| Compound | Symmetry | System | experimental value | Method | Remark | Result |
|---|---|---|---|---|---|---|
| Ni3SbI3 | Pm | - | - | PET-OMat-S (machine-learned potential) | - | lowest optical phonon frequency at Γ (imaginary shown as negative) 41.56 cm⁻¹ |
| monoclinic Nb2PtTe6 | C2/m | - | - | r²SCAN+D3(BJ) | - | density of states N(E) averaged over approximately EF ± 0.2 eV 0.493 states/eV per atom |
| trigonal ruthenium(IV) sulfide | P-3m1 | - | RuS2 (Pa-3): formation enthalpy -48.1 kcal/mol (298 K) | r²SCAN+D3(BJ) | - | formation energy per atom -0.34 eV/atom |
| orthorhombic InSb3Se2Te4 | Imm2 | - | - | PET-OMat-S (machine-learned potential) | - | lowest optical phonon frequency at Γ (imaginary shown as negative) -72.07 cm⁻¹ |
| orthorhombic SnAlTi6 | Pmm2 | - | - | PET-OMAD-S (machine-learned potential) | - | bulk modulus K 113 GPa |
| Ti2Co3Cu | R-3m | - | - | PBEsol+DMFT | - | long-time d-shell moment in the paramagnet (maximum over sites) 0.454 μ_B; maximum equal-time d-shell moment 1.654 μ_B; quasiparticle mass enhancement 1.605 |
| trigonal Sn3NbS2Se6 | P3m1 | - | - | r²SCAN+rVV10 | - | formation energy per atom -0.58 eV/atom |
| triclinic Ni2Cu4Au | P-1 | - | - | PBEsol | - | Debye temperature from elastic constants 334.1 K |
| tetragonal NiLuC2 | P4/nmm | - | - | PET-OMat-S (machine-learned potential) | - | formation energy per atom -0.32 eV/atom |
| Pt2S3Te | P3m1 | - | - | HSE06+D3(BJ) | doubtful: it relaxed to a cell whose proportions differ from the given one's by over 8% | density of states N(E) averaged over approximately EF ± 0.2 eV 0.101 states/eV per atom |
| tetragonal Sn4PdNiOs2Ta4 | I-4 | under biaxial strain of +1.5% in the (001) plane | - | r2SCAN | - | electron effective mass m* 0.74 m₀ |
| Sr2Pd4ZnGe3 | P-4m2 | - | - | HSE06 | - | formation energy per atom -0.77 eV/atom |